Simulation summary

Formula  Space group  Functional  Mean Bader basin volume (Ca) [Å³]  Mean Bader basin volume (H) [Å³]  Mean Bader basin volume (B) [Å³]  Mean Bader basin volume (O) [Å³]
CaBO2(OH)  P21, monoclinic  r²SCAN  11.7  1.8  1.6  16.4